Calculated properties

| Compound | Symmetry | Case | lab value | Theory | Remark | Result |
|---|---|---|---|---|---|---|
| LaAu4 | I4/mmm, no. 139 | - | - | HSE06 | - | density of states N(E) averaged over approximately EF ± 0.4 eV 0.311 states/eV per atom |
| GeSc2Te4 | R-3m | +1% biaxial strain in the (0001) plane | - | LDA | - | V/N 28 Å³ per atom |
| Ta2CrIr | P4/mmm | - | - | SevenNet-0 (machine-learned potential) | without LO-TO splitting | highest Γ-point phonon frequency 193 1/cm |
| Rh4As4SO3 | Cm, no. 8 | - | - | PBEsol | - | heat of formation -0.7 eV/atom |
| CaPtGeSi2 | I4mm, no. 107 | - | - | mBEEF | - | density of states N(E) averaged over approximately EF ± 0.2 eV 0.263 states/eV per atom |
| CaSnTi2O6 | Amm2, no. 38 | - | - | PBEsol | - | transverse sound velocity vt of the polycrystalline aggregate 3.248 km s⁻¹; θD from elastic constants 462.9 K |
| AgInGa4TeS3Se4 | Cm, no. 8 | - | - | r2SCAN+D4 | - | CBM effective mass 0.18 m_e |
| Ca6GeO8 | Fm-3m, no. 225 | - | - | PBEsol | - | shear modulus (VRH average) 73.02 GPa; Hill Young's modulus EH 180.2 GPa; elastic stiffness c11 216.3 GPa; elastic stiffness c12 61.35 GPa; elastic stiffness c44 70.19 GPa; νH 0.234 |
| Ba2SeS5 | C2 | - | - | r2SCAN+D3(BJ) | doubtful: it includes the strain energy of another functional's geometry | heat of formation -1.3 eV/atom |
| Pd7Li | Fm-3m, no. 225 | on the lattice of Pd7Ni | - | r2SCAN | without LO-TO splitting | highest Γ-point phonon frequency 325 1/cm |
| Ta2Ti2Ru | I4/mmm, no. 139 | - | - | HSE06 | doubtful: it includes the strain energy of another functional's geometry | heat of formation -0.2 eV/atom |
| CaIn2Sn2 | P-3m1, no. 164 | - | - | r2SCAN | - | heat of formation -0.3 eV/atom |
| Sr4Y3Sc5O16 | Pm | - | - | r2SCAN | - | heat of formation -3.6 eV/atom |
| CrB-type strontium monosilicide | - | - | - | LDA | - | density of states N(E) averaged over approximately EF ± 0.2 eV 0.393 states/eV per atom |
| Y3GeTeSe | C2 | - | - | SevenNet-l3i5 (machine-learned potential) | - | V/N 27 Å³ per atom |
| BaCa3S4 | P4/mmm, no. 123 | - | - | SevenNet-l3i5+D3(BJ) (machine-learned potential) | - | elastic stiffness c44 22.05 GPa; νH 0.260; vL (polycrystal) 5.368 km s⁻¹; transverse sound velocity vt of the polycrystalline aggregate 3.057 km s⁻¹; θD from elastic constants 344.3 K |
| Sc2HfIn3 | P4/mmm, no. 123 | - | - | LDA | - | density of states N(E) averaged over approximately EF ± 0.4 eV 0.866 states/eV per atom |
| LaAgGa2 | R-3m | - | - | r2SCAN | - | (ρλ)_ab 14.66 10⁻¹⁶ Ω m²; product of resistivity and electron mean free path along the c direction 22.60 10⁻¹⁶ Ω m² |
| Rb2N3I | P4/mbm, no. 127 | - | - | optB88-vdW | - | V/N 26 Å³ per atom |
| Ti2Rh2AsP | P-4m2, no. 115 | on the lattice of Zr2Rh2AsP | - | r2SCAN | - | wavenumber of the lowest-lying optical phonon at the Brillouin zone centre (negative if imaginary) 119.1 1/cm |
| AuInSb2 | P4/mmm | - | - | PBEsol | - | density of states N(E) averaged over approximately EF ± 0.2 eV 0.503 states/eV per atom; elastic stiffness c11 43.41 GPa; elastic stiffness c12 63.44 GPa; elastic stiffness c13 42.84 GPa; elastic stiffness c33 48.52 GPa; elastic stiffness c44 6.73 GPa |
| titanium(III) nitride | - | -2% biaxial strain in the (111) plane | - | PBEsol | - | density of states N(E) averaged over approximately EF ± 0.2 eV 0.390 states/eV per atom; Fermi velocity averaged over the Fermi surface 7.407 10⁵ m/s; E(ε) − E(0) 14.09 meV per atom; average in-plane stress (tensile positive) -12.53 GPa |
| MgHf3N4 | Pm-3m, no. 221 | +1.2% shear strain between [001] and [110] | - | LDA | - | density of states N(E) averaged over approximately EF ± 0.2 eV 0.147 states/eV per atom; E(ε) − E(0) 0.853 meV per atom; shear stress 2.105 GPa |
| NaGaPbO4 | I-4, no. 82 | - | - | MS0 | - | V/N 17 Å³ per atom |
| Li2Ga | Cmcm, no. 63 | +2% uniaxial strain along [010], other dimensions held | - | HSE06 | without LO-TO splitting | highest Γ-point phonon frequency 404 1/cm |
| ZnTe | R3m | - | ZnTe (cubic, F-43m): band gap = 2.2 eV (298 K) | PBEsol+U | - | calculated Eg 1.3 eV |
| SbAsN6 | R3, no. 146 | +1.5% uniaxial strain along [11-20] | - | HSE06 | - | calculated minimum direct band gap 1.908 eV |
| Al2Sn2Si2O11 | P-1, no. 2 | - | - | rVV10 | - | reciprocal of the direction-averaged inverse hole effective mass 3.086 m_e; shear modulus (VRH average) 24.82 GPa; Hill Young's modulus EH 61.64 GPa; largest normal-mode wavenumber at the simulation cell's Brillouin-zone center 970.7 1/cm; νH 0.242 |
| Ga3NPSb | P3m1 | +0.75% shear strain between [0001] and [11-20] | - | r2SCAN | - | mean distance to the closest neighbouring atom 2.213 Å; shortest bond length from Sb to its first coordination sphere 2.531 Å; maximum first-shell Sb–neighbour separation r_max 2.697 Å |
| In3GaAs4 | R3m, no. 160 | - | - | PET-OMat-S (machine-learned potential) | - | heat of formation -0.2 eV/atom |
| TaVB4 | Immm, no. 71 | - | - | HISS | - | calculated Eg 0.0 eV |
| TaRhCoZn | I-4m2, no. 119 | at 5 GPa | - | PBEsol | without LO-TO splitting | highest Γ-point phonon frequency 239 1/cm |